CCSD(T)//ωB97X-D3(BJ) (ωB97X-V for some structures) gives the vapor-phase ligand metathesis of WHF$_{5}$ with BH$_{3}$ giving WH$_{2}$F$_{4}$ and BH$_{2}$F (remark: not checked against measurements; its basis overbinds saddles with such heavy atoms, so the barrier is probably too low) an enthalpy change at 298 K from the separated reactants to the singlet activated complex of step 2 of 2 of -53.8 kJ/mol.